1. OH-terminated α-quartz SiO2(0001) with 9.7 OH nm⁻² as geminal silanols, Si atom (in SiH3; bonded to 3 H, and to O of the surface) of the adsorbed product of the step O-H* + SiH3(NiPr2) → O-SiH3* + HNiPr2, adsorbed at an areal density of 0.70/nm²: PBEsol ΔSCF on r2SCAN+rVV10 geometries (remark: its lab check passed, but had no case like this; the product may have lower forms) BE(Si 2p3/2) relative to E_vac of the surface prior to adsorption (single-line experimental calibration) 107.26 eV, binding energy offset of the silicon 2p3/2 photoemission peak from the substrate's own peak -1.17 eV